FeVO4-IV by r²SCAN+U -> average electron effective mass 3.98 m₀